Computed values

SiH3SiH2 adsorbed on Ru(10-15) by RPBE//rev-vdW-DF2 (remark: the same calculation in rev-vdW-DF2 missed its lab check; an adsorbate has partly split; some starts fell apart, so it may be short-lived) -> ΔEf [SiH4(g)/H2(g) reference] -2.91 eV
unsupported 6-cation-layer (100) slab cleaved from ferroelectric o-ZrO2 (Pca21), c as the polar axis, uptake of 1 NH3 per surface in a 26 Å² cell by r2SCAN+rVV10 (remark: not checked against measurements) -> average bond length of surface OH bridging 2 metal atoms 2.16 Å, average Bader charge on surface OH groups coordinated to 2 metal atoms -0.71 e
low-density a-InGaZnO4 model with ρ = 5.24 g·cm⁻³, O vacancy (charge +1; the missing O was bonded to 2 Ga and 1 Zn; nearest metals Ga at 1.7 Å, Ga at 1.8 Å, Zn at 3.3 Å, Ga at 3.9 Å and In at 3.9 Å) by HSE06 on r2SCAN geometries (remark: not checked against measurements; a learned potential made the glass; this form is never the stable one in HSE06) -> second-moment width √M2 of the full In, Ga and H ESR hyperfine envelope 76.1 mT, overall ESR hyperfine broadening from In, Ga and H nuclei (standard deviation σ, single dominant nucleus excluded) 13.8 mT, unpaired-spin participation ratio relative to the cell size (about 170 atoms) 0.034
Si(100)-(2×1), with one OH and one H on each dimer, and every OH on the same side of the row, N atom (bonded to 2 C and Zr; accepting an H bond from O; one of 4 alike) of intact adsorbed Zr(NMe2)4, coverage 0.85 per nm² by PBEsol ΔSCF on r2SCAN+rVV10 geometries (remark: its lab check passed, but had no case like this; at best metastable, as a reacted form is lower) -> N 1s binding energy (referenced to the vacuum level of the adsorbate-free surface, calibrated to one measured line) 402.21 eV